Simulation summary

Q: What does HSE06 give for CsNdS2 [P63/mmc] (+1.5% biaxial strain in the (0001) plane)?
A: The largest spin moment on one atom is 2.992 μB and the mean in-plane stress, positive in tension is 1.279 GPa.

Task: estimate the r²SCANh result for CsOsF6 [R-3, #148].
Answer: largest spin moment on one atom 1.709 μB

Q: What does HSE06 give for HoCo3B2 [P6/mmm] (+3% uniaxial strain along [11-20], other dimensions held)?
A: The largest spin moment on one atom is 3.960 μB.
Measurements on unstrained HoCo3B2 (phase not stated) find an ordered moment of 5.08 μB (for Ho, 4.5 K, neutron diffraction).

Q: What does LAK give for Mn3HgS2Te2 [P3m1, #156] (remark: not the ground state)?
A: The largest spin moment on one atom is 4.503 μB.

Task: estimate the RS-DDH result for Rb2MnCl4Br2 [I4/mmm].
Answer: largest spin moment on one atom 3.340 μB

Task: estimate the LDA result for NiCd3O4 [Pmmm, #47].
Answer: largest spin moment on one atom 1.396 μB

Q: What does PBEsol+SOC give for Mg3Mn2HgS6 [P3m1] (remark: not the ground state)?
A: The largest spin moment on one atom is 4.330 μB and the largest orbital moment on one atom, in size is 0.002 μB.

Q: What does optB86b-vdW+U give for orthorhombic CuGeO3 (under biaxial strain of +0.5% in the (001) plane) (remark: not the ground state)?
A: The largest spin moment on one atom is 0.761 μB.